Computed values

Task: estimate the DFT-PBEsol result for the Sc6NiZn5(0 1 0) surface (No. 65) (6.9 Å film).
Answer: work function 4.01 eV

Q: What does HISS give for the LiSnBr3(11-20) surface (No. 161) (10.8 Å film)?
A: The ionization energy is 7.12 eV.

Task: estimate the BLYP result for a neutral Y antisite on the Sb site in YPd4Sb2 (No. 136) (28-atom cell).
Answer: density of states within about 0.4 eV of the Fermi level 0.472 states/eV per atom

Task: estimate the optB88-vdW result for a neutral Ag antisite on the Pt site in Pt4Ag5 (No. 139) (27-atom cell, Ag-rich) (remark: doubtful: it includes the strain energy of another functional's geometry).
Answer: formation energy -0.07 eV

Q: What does DFT-HSE06 give for the Mn3Fe(10-11) surface (No. 194) (11.5 Å film)?
A: The density of states within about 0.2 eV of the Fermi level is 0.787 states/eV per atom.

Q: What does DFT-PBEsol give for HfW3Pd4Si4 (No. 6)?
A: The density of states within about 0.4 eV of the Fermi level is 0.484 states/eV per atom.

Q: What does optPBE-vdW give for YRh4Ga6 (No. 187)?
A: The density of states within about 0.4 eV of the Fermi level is 0.406 states/eV per atom.

Task: estimate the optB86b-vdW result for Au2SnBi2 (No. 11).
Answer: density of states within about 0.2 eV of the Fermi level 0.391 states/eV per atom